Simulation summary

cubic AuIn2 in Fm-3m by DFT (PBEsol) → N(E) within ~0.4 eV of EF 0.320 states/eV per atom